When Ca2WO5 [P21/c] is calculated with DFT (r2SCAN), the density is 5.76 g/cm^3, the decomposition energy (negative if stable) is 36 meV/atom and the cohesive energy per atom is 6.25 eV per atom. When CaIn2Te [P4/mmm] is calculated with r2SCAN+rVV10, the density is 5.54 g/cm^3, the decomposition energy (negative if stable) is 92 meV/atom, the cohesive energy per atom is 3.37 eV per atom and the DOS at the Fermi level is 0.20 per eV per atom. We ran r2SCAN+rVV10 on AgCdScI6 [P312] and found that its density is 5.54 g/cm^3, its decomposition energy (negative if stable) is 76 meV/atom and its cohesive energy per atom is 2.80 eV per atom. We ran rev-vdW-DF2 on tin dichloride difluoride [P2/c] and found that its density is 3.32 g/cm^3 and its decomposition energy (negative if stable) is 19 meV/atom. We ran r2SCAN+rVV10 on TaO2(ClO2) [P321] and found that its density is 4.67 g/cm^3, its decomposition energy (negative if stable) is 289 meV/atom and its cohesive energy per atom is 5.10 eV per atom. We ran DFT (PBEsol) on ScMgPdAl [F-43m] and found that its density is 5.03 g/cm^3 and its DOS at the Fermi level is 0.26 per eV per atom. We ran DFT (PBEsol) on Zr2TiNbSb2 [P-4m2] and found that its density is 7.78 g/cm^3 and its DOS at the Fermi level is 0.63 per eV per atom. We ran DFT (r2SCAN) on KCa4(BO3)3 [Ama2] and found that its density is 3.15 g/cm^3 and its cohesive energy per atom is 6.17 eV per atom. When NaMg2As2H [P3m1] is calculated with DFT (PBE), the density is 2.90 g/cm^3, the decomposition energy (negative if stable) is 55 meV/atom and the cohesive energy per atom is 2.49 eV per atom. We ran DFT (r2SCAN) on ThAu2In [Fm-3m] and found that its density is 13.49 g/cm^3, its decomposition energy (negative if stable) is -44 meV/atom, its cohesive energy per atom is 4.49 eV per atom and its DOS at the Fermi level is 0.48 per eV per atom. When LiCaCd [Imm2] is calculated with DFT (r2SCAN), the density is 3.42 g/cm^3, the cohesive energy per atom is 1.81 eV per atom and the DOS at the Fermi level is 0.641 per eV per atom. We ran DFT (r2SCAN) on PbHfO4 [Pca21] and found that its density is 9.61 g/cm^3, its decomposition energy (negative if stable) is 22 meV/atom and its cohesive energy per atom is 5.79 eV per atom. We ran DFT (r2SCAN) on KB2C4 [Amm2] and found that its density is 1.89 g/cm^3, its decomposition energy (negative if stable) is 111 meV/atom, its cohesive energy per atom is 6.28 eV per atom and its DOS at the Fermi level is 0.27 per eV per atom. We ran DFT (r2SCAN) on NaMnSb [P4/nmm] and found that its density is 4.47 g/cm^3, its decomposition energy (negative if stable) is -152 meV/atom and its cohesive energy per atom is 2.80 eV per atom. Measurements on it find a density of 4.39 g/cm³ (Cu2Sb type, measured density). When LiCoF4 [Cmmm] is calculated with DFT (PBEsol), the density is 3.83 g/cm^3. We ran r2SCAN+rVV10 on Sc2SnC MAX phase and found that its density is 5.07 g/cm^3, its decomposition energy (negative if stable) is -44 meV/atom, its cohesive energy per atom is 5.72 eV per atom and its DOS at the Fermi level is 0.40 per eV per atom. When BaPdAs [P-6m2] is calculated with r2SCAN+rVV10, the density is 6.84 g/cm^3, the decomposition energy (negative if stable) is -37 meV/atom, the cohesive energy per atom is 4.31 eV per atom and the DOS at the Fermi level is 0.49 per eV per atom. We ran DFT (r2SCAN) on BiSbS3 [P21/m] and found that its density is 5.26 g/cm^3, its decomposition energy (negative if stable) is 52 meV/atom and its cohesive energy per atom is 3.05 eV per atom. We ran r2SCAN+rVV10 on Sr4H4I3Br [Pmm2] and found that its density is 4.59 g/cm^3 and its cohesive energy per atom is 3.36 eV per atom. We ran DFT (r2SCAN) on NbMo2Al [Fm-3m] and found that its density is 8.14 g/cm^3, its decomposition energy (negative if stable) is 226 meV/atom, its cohesive energy per atom is 5.37 eV per atom and its DOS at the Fermi level is 0.84 per eV per atom. When Zr3Ru2Pd [P-3m1] is calculated with DFT (PBE), the density is 9.00 g/cm^3, the decomposition energy (negative if stable) is 49 meV/atom, the cohesive energy per atom is 6.57 eV per atom and the DOS at the Fermi level is 0.67 per eV per atom. When PbBi2Se4 [R-3m] is calculated with r2SCAN+rVV10, the density is 7.70 g/cm^3, the decomposition energy (negative if stable) is 1 meV/atom and the cohesive energy per atom is 3.22 eV per atom. We ran DFT (r2SCAN) on CdZn12 [I4/mmm] and found that its density is 7.49 g/cm^3, its decomposition energy (negative if stable) is 68 meV/atom, its cohesive energy per atom is 1.37 eV per atom and its DOS at the Fermi level is 0.29 per eV per atom. When Th2BeAl2Si [Imm2] is calculated with DFT (r2SCAN), the density is 7.25 g/cm^3, the decomposition energy (negative if stable) is 40 meV/atom, the cohesive energy per atom is 5.14 eV per atom and the DOS at the Fermi level is 0.20 per eV per atom.